gaseous NbF4(NEtMe)⁻ (doublet, anion of: (ethylmethylamido)tetrafluoroniobium) was studied in ωB97X-D3(BJ), where its max. bond angle F-Nb-N equals 112 °.
Within hybrid DFT (HSE06), Zn on Ti's site in rutile TiO2 (P42/mnm) (net spin 1 μB at charge -1 and 0 μB at charge -2) (remark: one charge is never the lowest (negative U); depends on the cell's size; the host also self-traps holes; from an extrapolated curve; such barriers missed their lab check, and real ones can be far lower) is found to have a classical barrier for hole capture at charge state -2 (configuration-coordinate diagram) of 0.21 eV and a Marcus barrier height for hole trapping at the defect with charge -2 of 0.20 eV.
Within PBE0-D4//rev-vdW-DF2, solid Ti(C9H16NO2)2(NEt2)2 (C9H16NO2 has SMILES COCCCN=C(C)C=C(C)[O-]) (molecular crystal, space group C2/c, 2 formula units per primitive cell, hypothetical packing copied from the Zr analogue) (remark: the same calculation in rev-vdW-DF2 missed its lab check on differences between like compounds) is found to have a magnitude of the static lattice energy (vibrations neglected) of 129.5 kJ/mol, a Δ_subH at 298 K (approximated by static Δ_subE − 2RT) of 124.6 kJ/mol and a static sublimation energy (D4 dispersion term only) of 158.2 kJ/mol.
Within rev-vdW-DF2, the band of the Zn-C stretch of CH2 bonded to C and Zn (mixed with the Ga-O stretch of O bonded to Ga, In and Zn; one mode per cell) at the reacting site before the step O-H* + O-ZnEt* → (O)2Zn* + C2H6 (earlier: ZnEt2 binds at O-H and loses Et as C2H6) on amorphous InGaZnO4 with 6.9 OH per nm² (1.2 nm² cell) (remark: one small patch, and a learned potential made the glass) is found to have a mean bond distance of the stretching bonds of 1.940 Å.
a shorted capacitor of polar (Pca21) Hf0.5Zr0.5O2 (111) between Pt(111) electrodes (8 cation planes thick, ordered alloy, fcc Pt strained to fit the film, abrupt single-domain model, polarization counted from cubic fluorite) was studied in RPBE on r2SCAN+rVV10 geometries (remark: not checked against measurements; an electrode reconstructed), where its internal electric field along the film normal (positive along the polarization) equals -0.1 MV/cm.
Within LAK on r2SCAN geometries, an O atom (bonded to 2 Ga and 1 Zn at 1.84 to 2.03 Å) in amorphous oxide of Ga and Zn in the atomic ratio 1:1 (defect-free, quenched sample 8) (remark: such values missed their lab check; a learned potential made the glass) is found to have an oxygen-17 quadrupolar coupling C_Q of 5.11 MHz.
Within r2SCAN+rVV10, wz-ZnO with a cation-site Ca concentration of 25% ((0001) film at -3% biaxial strain, one quasi-random Zn36Ca12O48 cell, uniform polarization reversal through the layered hexagonal structure) is found to have an average volume per cation in the transition-state structure of 25.21 Å3, a c/a ratio at the saddle point of 1.666 and a calculated band gap E_g (at the transition state) of 1.71 eV.
the aqueous cleavage of the Ge-N bond of GeF3-NHGe(OH)3 (a cluster model of the oxidised surface of a nitride of Ge) by H2O2 (keeping its O-O bond) (3 further explicit waters, etchant at 1 mol/L, associative path) was studied in ωB97M-V/C-PCM//B3LYP-D4 (remark: this method missed its lab check; in ωB97M-V/SMD it lies below a neighboring minimum, so is no barrier from that side), where its Gibbs energy ΔG of transition state 2 (transfer of hydrogen) relative to the infinitely separated reactants at 25 °C equals 9.7 kJ/mol and its G(TS5) − G(separated reactants) for H transfer at 25 °C equals -46.1 kJ/mol.
Within hybrid DFT (HSE06), Tc on Ge's site in rutile GeO2 (P42/mnm) (charge +2, spin 1/2, about D2h symmetry, nucleus: O with 3 Ge at 1.88 to 1.93 Å, 3.33 Å from the atom with the most spin, mean of 4 alike) is found to have a ¹⁷O principal hyperfine coupling constant (smallest in magnitude) of 0.07 MHz, an intermediate-magnitude principal value of the ¹⁷O hyperfine tensor of -0.45 MHz, a largest-magnitude principal value of the ¹⁷O hyperfine tensor of -1.01 MHz and an A_iso^core(¹⁷O) of -0.06 MHz.
Within PBEsol on HSE06 geometries, Ga on Al's site next to Hf on Al's site in α-Al2O3 (R-3c) (charge 0, spin 1/2, about C3 symmetry, nucleus: Al with 6 O at 1.80 to 2.00 Å, 3.79 Å from the atom with the most spin, mean of 3 alike) (remark: this charge is never the stable one) is found to have a ²⁷Al nuclear quadrupole coupling constant (NQCC) of -4.78 MHz and an atomic spin population (Voronoi partitioning) of 0.004 electrons.
Within r2SCAN+rVV10, a C atom (in C9H17HfN2; bonded to H, 2 C and Hf; one of 5 alike) of reacted HfCp(NMe2)3 (split into C9H17FHfN2 (with F from the slab, with no bond to the surface) and C2H6N (on Si)) on (2×1)-reconstructed Si(100) surface with each dimer atom capped by one F (coverage 0.85 per nm²) (remark: other products may be lower) is found to have a C-H bond distance of 1.08 Å, a lower end of the C–C bond-length range of 1.41 Å, a maximum C–C bond length of 1.42 Å, a C-Hf bond distance of 2.52 Å and a height h above the top non-H atom of the adsorbate-free slab of 4.0 Å.
Within PBEsol ΔSCF on r2SCAN geometries, a complex of magnesium incorporated on the hafnium sublattice and titanium incorporated on the hafnium sublattice (MgHf–TiHf) in monoclinic HfO2 (charge -2, atom: Mg with 7 O at 2.07 to 2.49 Å, part of the defect) (remark: such values missed their lab check, which had only other elements; the frozen core may make Mg's shifts 10 to 20% too large) is found to have a Mg 2p BE shift referenced to the magnesium-on-hafnium defect with charge -2 of 0.16 eV.
Within DFT (r2SCAN), P trapped at a vacancy of Mo in MoN (Pnma) (P next to 3 N, including the vacancy's formation, P taken from P2 gas, removed Mo referred to the pure element) (remark: not checked against measurements; the defect's cell may have distorted, which slightly raises its energy) is found to have a solution energy E_sol excluding zero-point energy of 2.68 eV and a solution energy E_sol including zero-point energy of 2.72 eV.
Within r2SCAN with semicore states, an In atom (bonded to 5 O at 2.05 to 2.54 Å) in In-Ga-Zn oxide (amorphous, 1:2:1 metal atomic ratio) (defect-free, quenched sample 7) (remark: such values missed their lab check, which had only other elements; a learned potential made the glass) is found to have a QCC C_Q for In-115 of -366 MHz.
A Cl atom (in AlCl; bonded to Al) of the adsorbed product of the step O-H* + O-AlCl2* → (O)2AlCl* + HCl (earlier: AlCl3 monomer binds at O-H and loses Cl as HCl) on low-cristobalite SiO2 (101) facet terminated by single silanols at 4.9/nm² (coverage 0.61 per nm²) was studied in PBEsol ΔSCF on r2SCAN+rVV10 geometries (remark: its lab check passed, but had no case like this; the product may have lower forms), where its Cl 2p3/2 binding energy (referenced to the vacuum level of the adsorbate-free surface, calibrated to one measured line) equals 204.97 eV.
Within RPBE ΔSCF on r2SCAN+rVV10 geometries, a W atom (in C6O5W; bonded to 6 C) of reacted W(CO)6 (split into C6O5W (on Si and Ti) and O (on Si and Ti)) on clean C54-TiSi2(001) (coverage 0.64 per nm²) (remark: its lab check passed, but had no case like this; the thin slab distorts; the surface is metastable, as it has a lower form; its calibration, in a metal, may not carry over; other products may be lower; less sure for a transition metal in a compound) is found to have a W 4f7/2 binding energy (referenced to the Fermi level, calibrated to one measured line) of 31.69 eV.
a single Ru adatom at an A step (with a square microfacet), with W in every third site of its edge, of Ru(0001) was studied in DFT (PBEsol) (remark: the same calculation in r2SCAN+rVV10 missed its lab check on metal adatoms; the added element's arrangement is assumed), where its E_ads at the step foot (vs. free atom, negative = bound) equals -7.557 eV.
Within DD-PBE0 on HSE06 geometries, Ca on Ga's site next to Ca on Ga's site in wurtzite GaN (P63mc) (charge -1, spin 1/2, about Cs symmetry, nucleus: Ga with 4 N at 1.93 to 1.95 Å, 4.66 Å from the atom with the most spin, mean of 2 alike) (remark: the isotropic part lacks core polarization) is found to have a gallium-69 contact hyperfine constant of -3.41 MHz and a b(⁶⁹Ga) (axial hf term, A∥ = a + 2b) of 2.25 MHz.
Within r2SCAN+rVV10 on rev-vdW-DF2 geometries, an ordered monolayer of the phosphonic acid C12H11O3P (R-PO(OH)2 → RPO3H* + H*, R = biphenyl-4-yl, H* on a surface anion) on bare monoclinic ZrO2(-111) (4.51 molecules per nm², 2 per cell) (remark: not checked against measurements; a proton has passed between the heads, so the equation gives their average form) is found to have a ΔE_rxn per molecule (vs uncoated surface + gas, negative if favourable) of -3.36 eV.
Within HSE06 (partly with r2SCAN force constants) + T-matrix and Boltzmann transport, chromium incorporated on the carbon sublattice (CrC) in zinc-blende SiC (charge +2, 2 unpaired electrons, Cr relaxed off the site, like an interstitial beside a vacancy, no free-carrier scattering, 1e20 defects/cm³) (remark: the same calculation in r2SCAN missed its lab check on dopants that give free carriers; leaves out scattering by the defect's spin or reorientation; may not be converged in the phonon mesh; from a small supercell, whose images affect the defect strongly; the force constants are rough) is found to have a phonon thermal conductivity at 300 K with the defect's mass mismatch but unchanged force constants of 299 W m-1 K-1.
Within LAK on r2SCAN geometries, a Ga atom (bonded to 4 O; 2.80 Å from the defect) at an O vacancy with one H 2.4 Å away (charge -1; as H on metal; the missing O was bonded to 2 Ga and 1 Zn; the metals nearest to the vacant site are Ga at 1.5 Å, Zn at 1.7 Å, Ga at 2.1 Å, Ga at 2.6 Å and Ga at 2.9 Å) in amorphous oxide of Ga and Zn in the atomic ratio 5:1 (remark: such values missed their lab check; a learned potential made the glass; metals trap two of the electrons) is found to have a C_Q (e²qQ/h) of ⁷¹Ga of -22.9 MHz.
Within r2SCAN on r2SCAN+rVV10 geometries, a surface Ti atom (bonded to 5 N, and to N of the adsorbate; 0.1 Å below the adsorbate-free surface's top heavy atom; one of 2 alike) beside the adsorbed product of the step SiH2(NEt2)2 → SiH2(NEt2)* + NEt2* on bare TiN(100) (coverage 0.86 per nm²) (remark: the program warned about the relaxation's electronic state; the product may have lower forms) is found to have a Ti Bader charge (ground state) of 1.82 e, an atoms-in-molecules (AIM) charge on Ti with the core vacancy present and its charge counted of 1.44 e and a max–min spread in initial-state Ti 2p3/2 chemical shifts among like atoms of 0.29 eV.
Within DFT (r2SCAN), an O atom (bonded to 3 Ga; 3.10 Å from the defect) at interstitial H (charge -1; as a hydroxyl; nearest metals Ga at 2.4 Å, Zn at 2.5 Å, Zn at 3.1 Å, Ga at 3.1 Å and Zn at 3.2 Å) in amorphous oxide of Ga and Zn in the atomic ratio 2:1 (remark: not checked against measurements; a learned potential made the glass; it may ionize in a larger cell; metals trap two of the electrons; without the cell's charged background, about 0.2 eV higher per unit of positive charge; with the core hole its sign may differ) is found to have an O 1s binding energy shift in the initial-state approximation, relative to the O mean in the pristine film of 0.68 eV and a ΔE_B(O 1s, initial state) with respect to the same site in the defect-free cell of 0.23 eV.
Within LAK on r2SCAN geometries, an O atom (bonded to 3 In at 2.02 to 2.10 Å) in In-Ga-Zn oxide (amorphous, 3:2:1 metal atomic ratio) (defect-free, quenched sample 7) (remark: such values missed their lab check; a learned potential made the glass) is found to have an oxygen-17 quadrupolar coupling C_Q of 4.98 MHz.
Within r2SCAN+rVV10, the reaction P-O + HCl → P-Cl + H-O of one molecule with one P-O bond in BPSG (Si28B6P4O75 model, Si:B:P = 14:3:2) (at one 1.57 Å bond picked as typical, with the attacked P bonded to 4 O, and the leaving O to 1 P and 1 Si at an angle of 123° to the bond) (remark: not checked against measurements; the glass is a bond-switching model) is found to have an insertion energy of the intact molecule from the gas phase to a site beside the bond in the empty glass of -0.51 eV.
Within r2SCAN+rVV10, the reaction SiH3* → SiH2* + H* (further dissociation; following SiH4 → SiH3* + H*; the grafted Si is bonded to three Cu of the surface) on unpassivated Cu(111) surface (0.88 nm² cell) is found to have a d(Si–H) at the TS (bond cleaved) of 2.10 Å and a lower bound on the imaginary vibrational wavenumber of the transition state of 612 cm⁻¹.
Within HSE06-D3(BJ)//r2SCAN+rVV10 with a CCSD(T) cluster correction, the etch step (*N)2(*NH)Si(CH3) + HCl(g) → (*N)2(*NH)SiCl + CH4(g) (HCl replacing CH3) on β-Si3N4(0001) with 6.0 NH2 and 6.0 NH per nm² (1.50 nm² cell) (remark: not checked against measurements) is found to have a reaction energy ΔE_r (free reactants → free products) of -1.25 eV, a ΔE_rxn from isolated reactants to adsorbed products (before desorption) of -1.40 eV and an E_des of the gaseous product of 0.14 eV.
Within hybrid DFT (HSE06), the bromine interstitial (Br_i) in rhombohedral perovskite AlLaO3 (in the lowest form on its migration path) (remark: rough, as the host's stress is far from linear; a rival form or path lies close; not checked against measurements) is found to have a lowest eigenvalue of the elastic dipole tensor in charge state -1, with the Fermi level at the VBM (positive for lattice expansion) of 23.5 eV, an elastic dipole tensor, middle principal component, q = -1, E_F at VBM, positive if the defect expands the lattice of 51.4 eV and a most positive principal value of the elastic dipole tensor for charge state -1, Fermi level pinned at the VBM (positive for an expansive defect) of 54.2 eV.
Within HSE06 on r2SCAN geometries, a Zn atom (bonded to 4 O; 3.64 Å from the defect) at interstitial H (charge -1; as H on metal; nearest metals In at 1.9 Å, In at 2.0 Å, Zn at 2.5 Å, In at 3.0 Å and In at 3.6 Å) in In-Ga-Zn oxide (amorphous, 10:1:1 metal atomic ratio) (remark: such values missed their lab check; a learned potential made the glass; usually not the lowest form at this charge) is found to have a ⁶⁷Zn quadrupole coupling C_Q (eQV_zz/h) of 22.1 MHz.
Within r2SCAN-D4/SMD//B3LYP-D4, the reaction of H3PO4 in water that breaks the Si-O bond of Si(CH2Cl)(CH3)2-OSiH3 (cluster model of a silylated oxide or low-k film) (3 further explicit waters, etchant at 1 mol/L, direct path with no adduct) (remark: this method missed its lab check; the change with temperature is unreliable) is found to have a log10 of the Eyring rate constant per bond (s⁻¹) at 80 °C and 1 M etchant of -3.8 and a log10 of the Eyring rate constant per bond (s⁻¹) at 160 °C and 1 M etchant of -2.6.
an SnS-type monolayer of Pb2SSe (Pb and S above, Pb and Se below) (in a form with the polar displacement turned along the zigzag axis, on the polar form's lattice) was studied in r2SCAN+rVV10 (remark: not checked against measurements), where its energy difference ΔE relative to the polar phase equals 1.48 meV per 4-atom cell.
an N dangling bond (backed by two Si) with O in place of the N near the interface of Si3N4 on the polar faces of Al0.25Ga0.75N (1.8 Å into the amorphous Si3N4 from interface 2, the N face, (000-1), of Al0.25Ga0.75N against Si3N4) was studied in HISS (remark: one site in one model; a metastable level in HSE06; a nearby site is lower; a lower state of another sort isn't counted; the defect moves or rebonds away from this site; the same calculation in HSE06 missed its lab check), where its energy of the -1/-2 transition level relative to the valence-band edge of Al0.25Ga0.75N equals 2.83 eV.